Computed values

compound; symmetry; theory; formation energy [eV per atom]
TiCdCu₂Se₄; No. 121; r2SCAN+rVV10; -0.67
orthorhombic lanthanum gallate; No. 62; hybrid DFT (HSE06); -2.80